Calculated properties

| Compound | Symmetry | Theory | Result |
|---|---|---|---|
| Ti₂SiGeO₈ | No. 119 | DFT (LDA) | volume per atom 9.9 Å³ per atom |
| Sn₂NbBa₃O₉ | No. 164 | SevenNet-0 (machine-learned potential) | lowest zone-center optical phonon frequency (negative if imaginary) 76.38 cm⁻¹ |
| AuNaCs₂O | No. 123 | SCAN0 | computed band gap Eg 2.59 eV |
| ordered Sn₀.₅Ge₀.₄Si₀.₁ | No. 82 | DFT (LDA) | volume per atom 27.0 Å³ per atom |